Calculated properties

* Ga3V3N8 in Pm, +3% strain applied along the [001] axis: HSE06 hybrid DFT theoretical smallest direct gap 1.671 eV